Computed values

Compound; Space group; System; Functional; Remark; A_iso(⁵⁷Fe) [MHz]; ⁵⁷Fe dipolar hyperfine parameter A_dip (A∥ = A_iso + 2A_dip) [MHz]
wurtzite GaN; P63mc; Fe on Ga's site next to Zn on Ga's site, charge 0, spin 2, about C1 symmetry, nucleus: Fe with 4 N at 1.87 to 1.95 Å, part of the defect and with the most spin; DD-PBE0 on HSE06 geometries; "transition-metal guests' couplings missed their lab check; the orbital term is left out, and may be large"; -14.4; 1.97
bixbyite yttrium oxide; -; Fe at the Y position, charge 0, spin 5/2, on the Y site with 6 O at a mean 2.28 Å, about S6 symmetry, nucleus: Fe with 6 O at 2.12 to 2.13 Å, part of the defect and with the most spin; HSE06 hybrid DFT; "transition-metal guests' couplings missed their lab check; the orbital term is left out, and may be large"; -21.1; -0.05
zinc-blende SiGe; F-43m; Fe on Si's site, an ordered alloy, charge -2, spin 2, about Td symmetry, nucleus: Fe with 4 Ge at 2.43 Å, part of the defect and with the most spin; DD-PBE0 on HSE06 geometries; "transition-metal guests' couplings missed their lab check; the orbital term is left out, and may be large"; -5.43; 0.00
zinc-blende GaAs; F-43m; interstitial Fe, charge +1, spin 3/2, about C3v symmetry, nucleus: Fe with 4 Ga at 2.56 to 2.62 Å and 6 As at 2.78 to 2.89 Å, part of the defect and with the most spin; r2SCAN on HSE06 geometries; "transition-metal guests' couplings missed their lab check; the orbital term is left out, and may be large"; -11.2; 2.20
β-Ga2O3; C2/m; Fe on Ga's site next to Hf on Ga's site, charge +1, spin 5/2, on the Ga site with 6 O at a mean 2.00 Å and the Ga site with 6 O at a mean 2.00 Å, about C1 symmetry, nucleus: Fe with 6 O at 1.92 to 2.18 Å, part of the defect and with the most spin; DD-PBE0 on HSE06 geometries; "transition-metal guests' couplings missed their lab check; the orbital term is left out, and may be large"; -21.2; 0.08